{"formula": "Sr₃Ga₂O₆", "sg": "R3̄m", "xc": "HSE", "computed bandgap energy [eV]": 4.40}
{"formula": "In₄Se₃S", "sg": "P6₃mc", "xc": "r²SCAN+rVV10", "atomic volume [Å^3/atom]": 28.7}
{"formula": "ZnMo2O4", "sg": "Fd-3m", "xc": "r²SCAN+U", "modulus of elasticity in shear [GPa]": 42, "E [GPa]": 116}
{"formula": "TiPt₂", "sg": "Immm", "xc": "r²SCAN", "modulus of elasticity in shear [GPa]": 81, "E [GPa]": 218}